When F on O's site next to a vacancy of O in cubic Sc2O3 [Ia-3] (charge -1, atom: Sc with 4 O at 2.05 to 2.22 Å and 1 F at 2.55 Å, 2.0 Å from the defect) is calculated with r²SCAN (remark: leaves out electrons in basins with no nucleus), the net Bader charge on Sc in the ground state is 1.37 e and the Sc Bader charge variation ΔQ with respect to the perfect lattice is -0.70 e.
When vacancy-assisted Sc migration in cubic Ag (silver) [Fm$\bar{3}$m] (substitutional on the Ag site, paired with V_Ag) is calculated with r²SCAN, the net Bader charge of the Sc atom in the transition state is 1.61 e, the Sc magnetic moment at the saddle point is 0 Bohr magnetons, the saddle-point relaxation volume is 0.9 Å3 and the closest Sc-Ag contact in the saddle-point configuration is 2.87 angstrom.
We ran r²SCAN on a Sc interstitial (Sc$_{i}$) in tetragonal Ta$_4$N$_5$ [I4/m] and found that its Bader charge on Sc is 1.71 e, its magnetic moment on the Sc atom is 0 Bohr magnetons, its trace of the relaxation volume tensor is 7.4 Å3 and its shortest scandium-nitrogen distance is 2.18 angstrom.
We ran r²SCAN on cleavage along a (10$\bar{1}$0) plane doped with Sc at Ga sites in hexagonal GaN (gallium nitride) [P6$_3$mc] (hexagonal wurtzite, scandium at 1.51 atoms per nm² or 1 per 4 primitive cells in the plane, uncharged cell, split between atomic planes 1.84 Å apart exposing Ga and N on both surfaces, Sc on the relaxed free surface after separation) and found that its Bader charge on Sc is 1.86 e, its shortest scandium-nitrogen distance is 1.931 angstrom and its vertical position of Sc with respect to the outermost host atom (positive outward) is 0.22 angstrom.
We ran r²SCAN on Sc on Ti's site in Ti2AlC [P63/mmc] and found that its Bader charge on Sc is 1.54 e, its magnetic moment on the Sc atom is 0 Bohr magnetons, its trace of the relaxation volume tensor is 6.4 Å3 and its shortest scandium-carbon distance is 2.23 angstrom.